DFT results

ZnAg2SiS4 (Fmm2, orthorhombic) by r2SCAN → average volume per atom 20.7 A^3/atom
Ti2Co3Al (Cmmm), (100) surface, 6.2 Å film by r2SCAN (remark: doubtful) → vacuum work function 4.51 eV
Ba3MnSb2O6 (P-3m1, trigonal) by PBEsol → polycrystalline transverse sound velocity 2.624 km s⁻¹, Debye temperature (elastic) 339.2 K
Ru5Sn7 (I4mm, tetragonal), In_Sn (site 3 of 3), 1 of 21 replaced by r2SCAN → ΔE_sub 0.17 eV
Heusler Co2MnGa, Ni_Ga, 25% Ni substitution by PBEsol → DOS near E_F (about ±0.4 eV) 0.899 states/eV per atom, spin polarisation near the Fermi level 16.25 %, total magnetic moment per cell 18.76 μ_B, maximum site-projected spin moment 2.675 μ_B
Y5CuTe4 (I4/m, tetragonal) by r2SCAN → average volume per atom 28.5 A^3/atom
In3GaP3As (Amm2, orthorhombic), neutral Ga_As, 32-atom cell, μ_i = μ_i(pure element) by rev-vdW-DF2 (remark: doubtful: it includes the strain energy of another functional's geometry) → E_f 1.76 eV
Ta2WO6 (P4_2/mnm, tetragonal), (001) surface, film 16.9 angstroms in thickness by r2SCAN → surface energy per unit area 1.91 J/m^2